First-principles data

RPBE//rev-vdW-DF2 predicts that the reaction 2 WOCl4(g) + 3 SiH4(g) → W(s) + WO2Cl2(g) + 3 SiCl2(g) + 6 H2(g) (remark: this method missed its lab check, putting depositions too far uphill) has an electronic reaction energy of 1.20 eV, a reaction free energy with each gas at 1 bar (200 °C) of -2.35 eV, a reaction free energy with each gas at 1 bar (300 °C) of -3.02 eV and a reaction free energy with each gas at 1 bar (400 °C) of -3.69 eV.